First-principles data

Q: What does PET-MAD-S 1.6 (machine-learned potential) give for BeAg₂GeS₄ (space group I-42m, tetragonal) (on the lattice of BeAg2SnS4)?
A: The bulk modulus is 50 GPa.

Q: What does PBEsol give for TiPdPb (space group F-43m)?
A: The bulk modulus is 121 GPa.

Q: What does PBEsol give for AgF2H (space group R-3m)?
A: The bulk modulus is 46 GPa.

Task: estimate the PET-MAD-S 1.6 (machine-learned potential) result for BeZnSi₂P₄ (space group Aem2, orthorhombic).
Answer: bulk modulus 86 GPa

Q: What does PBEsol give for NbRh (space group Pmma, orthorhombic)?
A: The bulk modulus is 242 GPa.

Task: estimate the r2SCAN result for EuPd₂Si₂ (space group P4/nmm, tetragonal).
Answer: bulk modulus 116 GPa

Task: estimate the PET-OMat-S (machine-learned potential) result for WMo₂Ni₂ (space group I4mm, tetragonal).
Answer: bulk modulus 236 GPa

Task: estimate the PBEsol result for Li₇Nb₁₂N₂₄ (space group P-1, triclinic) (on the lattice of Li7Nb12O24).
Answer: bulk modulus 126 GPa

Measurements on P (Pm-3m) find a bulk modulus of 95 GPa (simple cubic, powder, high-pressure phase, extrapolated to zero pressure, diamond anvil XRD).
Q: What does LDA give for P (space group Pm-3m)?
A: The bulk modulus is 124 GPa.

Q: What does PET-OMat-S (machine-learned potential) give for Ni4Ag3 (space group I4/mmm)?
A: The bulk modulus is 133 GPa.

Q: What does PBEsol give for CdGaSbSe (space group R3m, rhombohedral)?
A: The bulk modulus is 51 GPa.

Task: estimate the MACE-MPA-0 (machine-learned potential) result for TaCu₂ (space group Fd-3m, cubic).
Answer: bulk modulus 164 GPa